Computed values

When B substituting on the Si site at the (211) twin interface in C11b-type MoSi$_{2}$ (one impurity atom per 0.85 nm²) is calculated with DFT-r2SCAN (remark: not checked against measurements), the segregation energy from a substitutional site in bulk MoSi2 (negative if bound) (most stable site) is -1.09 eV.
We ran DFT-r2SCAN on Cl in place of Mo at the MoSi$_{2}$(110) (tetragonal) / TiN(111) (N-terminated) coincidence interface (on the highest-compression Mo site, 1 solute per 0.71 nm², 4:9 surface-cell ratio, 0.1° in-plane rotation, TiN under 0.9% and 0.6% strain) (remark: not checked against measurements; an idealized interface, with no sites tried inside the TiN; the solute relaxes over 1 Å off that site) and found that its segregation energy from a substitutional site in bulk MoSi2 (negative if bound) is -3.78 eV.
When Mo_Si substitutional defect at the coincidence-site interface of tetragonal-phase MoSi$_{2}$(110) and N-terminated WC-structured TaN(0001) (substituting for Si on the interface plane, one antisite atom per 0.71 nm², matched at 4:9 surface cells, rotated by 0.1°, TaN strained by 2.8% and 2.5%) is calculated with DFT-r2SCAN (remark: not checked against measurements; an idealized interface, with no sites tried inside the TaN; the antisite atom relaxes over 1 Å off that site), the segregation energy from a substitutional site in bulk MoSi2 (negative if bound) is -3.18 eV.
When Cl substituting for Mo at the coincidence interface of tetragonal MoSi2(110) with Ti(0001) (0.71 nm² of interface per solute atom, supercell with 4:9 surface cells, rotation angle 0.1°, in-plane strains in Ti of 2.8% and 2.5%) is calculated with RPBE (remark: not checked against measurements; an idealized interface, with no sites tried inside the Ti), the segregation energy from a substitutional site in bulk MoSi2 (negative if bound) (most stable site) is -4.03 eV.
We ran DFT-r2SCAN on Cl substituting for Si at the coincidence interface of tetragonal MoSi2(110) with β-Si3N4(0001) (substituting on the most compressed Si site, one solute atom per 0.53 nm², matched at 3:1 surface cells, rotated by 29.9°, Si3N4 strained by 3.1% and 2.8%) (remark: not checked against measurements; an idealized interface, with no sites tried inside the Si3N4; the solute relaxes over 1 Å off that site) and found that its segregation energy from a substitutional site in bulk MoSi2 (negative if bound) is -1.00 eV.
We ran RPBE on Mo substituting for Si at the coincidence interface of tetragonal MoSi2(110) with Ru(0001) (interfacial area of 1.24 nm² per antisite, 7:19 surface-cell matching, rotated 4.2°, strains of 1.6% and 1.3% applied to Ru) (remark: not checked against measurements; an idealized interface, with no sites tried inside the Ru) and found that its segregation energy from a substitutional site in bulk MoSi2 (negative if bound) (most stable site) is -2.64 eV.
When Si substituting for Mo at the metastable form of the coincidence interface of tetragonal MoSi2(110) with O-terminated α-quartz SiO2(0001) (one antisite atom per 1.59 nm², matched at 9:7 surface cells, rotated by 19°, SiO2 strained by 4.4% and 4%) is calculated with DFT-PBEsol (remark: not checked against measurements; an idealized interface, with no sites tried inside the SiO2; the partner has distorted; the clean interface may be only metastable), the segregation energy from a substitutional site in bulk MoSi2 (negative if bound) (most stable site) is -6.72 eV.
When Mo substituting for Si at the coincidence interface of tetragonal MoSi2(110) with Si-terminated 3C-SiC(111) (one antisite atom per 0.71 nm², matched at 4:9 surface cells, rotated by 0.1°, SiC strained by -2% and -2.3%) is calculated with DFT-r2SCAN (remark: not checked against measurements; an idealized interface, with no sites tried inside the SiC), the segregation energy from a substitutional site in bulk MoSi2 (negative if bound) (most stable site) is -3.50 eV.